First-principles data

We ran r2SCAN on r2SCAN+rVV10 geometries on a free-standing HfO2 slab (parent phase: polar orthorhombic Pca21, orientation: (001), cation layers: 12) (polar axis along c, 2 H2O adsorbed on each surface and 1 H⁺ transferred from the positive to the negative surface per 26 Å² cell) (remark: not checked against measurements; rough, as the bare film leaves this phase) and found that its total adsorption energy E_ads of H2O per cell, referenced to the clean film (negative = exothermic) is -6.390 eV.